formula, symmetry, method, remark, mixing energy relative to Co4N and Zn4N in the Pm-3m structure [meV atom⁻¹]
Zn2Co2N, "P4/mmm, no. 123", GGA-PBEsol, doubtful: the cell and its end members may not have kept one structure, -144.9
antiperovskite ZnCo3N, -, LDA, doubtful: it includes the strain energy of another functional's geometry, -354.4